Computed values

- NbMoSi$_{2}$C$_{4}$ (P3m1, trigonal), point defect Ta$_{Mo}$, 1 in 4: PBEsol+DMFT largest lasting moment of a d shell in the paramagnet 0.145 μB, largest instantaneous moment of a d shell 1.743 μB
- LaCu$_{2}$F$_{6}$ (C2/m, monoclinic): WC density of states within about 0.2 eV of the Fermi level 0.336 states/eV per atom, spin polarisation near the Fermi level -100 %, largest spin moment on one atom 0.403 μB
- HfGeO$_{4}$ (C2/c, monoclinic), point defect P$_{O}$, 1 in 16: HSE06@PBE computed widest gap near the Fermi level 1.969 eV, computed gap between filled and empty levels 1.667 eV, net spin moment of the cell 1 μB, largest spin moment on one atom 0.241 μB
- Ni$_{3}$Ag$_{3}$Sn$_{2}$ (R$\bar{3}$m, rhombohedral), (11$\bar{2}$0)-oriented surface, 6.5 Å film: r2SCAN+rVV10 work function 4.67 eV
- Fr2RbSb (P63/mmc), (0001) surface, 6.0 Å film: HISS (remark: doubtful: this k-mesh is coarse for a metal) ionization energy 2.07 eV
- CaRh6As4 (P-6m2), Ge substituting for As (9-fold site), 1 in 12: DFT (PBEsol) density of states within about 0.4 eV of the Fermi level 0.462 states/eV per atom
- SrMg2PtGe (I4mm), neutral Pt interstitial, 25-atom cell: DFT (r2SCAN) largest shift of a host atom 0.525 Å
- SrCoO$_{6}$At (P312, trigonal): SCAN (remark: doubtful: it includes the strain energy of another functional's geometry) formation energy -1.45 eV per atom
- GaAl$_{3}$P$_{2}$Sb$_{2}$ (Amm2, orthorhombic), point defect In$_{Ga}$, 1 in 4: SCAN0 computed widest gap near the Fermi level 1.799 eV, computed gap between filled and empty levels 1.799 eV
- Sr3Ag11 (C2/m), Y substituting for Sr (16-fold site), 1 in 6: DFT (PBEsol) lattice constant a 14.41 Å, lattice constant b 9.674 Å, lattice constant c 4.568 Å, mean distance from the doped site to its 16 nearest neighbours 3.328 Å, change in volume per atom -1.476 %
- SnSO (Imma): hybrid DFT (HSE06) formation energy -0.92 eV per atom
- Sr$_{6}$Cu$_{5}$AgZn$_{6}$ (P$\bar{6}$, hexagonal): hybrid DFT (HSE06) computed band gap 0.00 eV
- SiO2 (Pmma), neutral Si vacancy (site 1 of 2), 36-atom cell: DFT (PBEsol) net spin moment of the cell 3.999 μB, largest spin moment on one atom 0.743 μB
- PtPdS$_{4}$ (P2$_{1}$/c, monoclinic), neutral point defect Va$_{S}$ (next to 2 Pd and 1 S), 24-atom cell, from the pure elements: SCAN+rVV10 (remark: doubtful: it includes the strain energy of another functional's geometry) formation energy 2.39 eV
- Mg$_{14}$MnGa (P$\bar{6}$m2, hexagonal): DFT (r2SCAN) density of states within about 0.4 eV of the Fermi level 0.386 states/eV per atom, spin polarisation near the Fermi level -17.93 %, largest spin moment on one atom 4.375 μB
- ordered InSe$_{0.5}$S$_{0.5}$ (P6$_{3}$mc, hexagonal), atomically thin sheet, 2 layers: DFT-LDA hole mass (harmonic mean over directions) 3.391 m_e
- Sc$_{5}$TiRu$_{6}$ (Cmmm, orthorhombic): DFT (r2SCAN) lattice constant a 4.481 Å, lattice constant b 13.42 Å, lattice constant c 6.356 Å
- Sr$_{2}$CuO$_{3}$ (Immm, orthorhombic), point defect Al$_{Cu}$, 1 in 5: hybrid DFT (HSE06) (remark: doubtful: the average over energy may be far from the value at the Fermi level itself, and can even change the other way) density of states within about 0.4 eV of the Fermi level 0.097 states/eV per atom
- Yb$_{2}$FeS$_{4}$ (Fd$\bar{3}$m, cubic): SOGGA11 (remark: 4f moments left out) density of states within about 0.4 eV of the Fermi level 0.477 states/eV per atom, spin polarisation near the Fermi level -97.75 %, largest spin moment on one atom 3.237 μB
- Ga$_{7}$P$_{4}$As$_{2}$Sb (Cm, monoclinic), neutral point defect Va$_{P}$ (site 2 of 4), 42-atom cell, from the pure elements: PET-OMat-S+D3(BJ) (machine-learned potential) formation energy 1.89 eV
- A15 Cr, point defect Co$_{Cr}$ (12-fold site), 1 in 32: DFT (r2SCAN) substitution energy 0.17 eV
- Pb$_{2}$Ti$_{3}$O$_{8}$ (P$\bar{1}$, triclinic), point defect Sb$_{Pb}$, 1 in 4: DFT (r2SCAN) substitution energy 1.19 eV
- PbCdZn$_{2}$Se$_{4}$ (I$\bar{4}$, tetragonal): vdW-DF2 electron effective mass 0.32 electron masses
- YPd$_{3}$Au$_{4}$ (I4/mmm, tetragonal), (100)-oriented surface, 10.2 Å film: vdW-DF2 work function 4.53 eV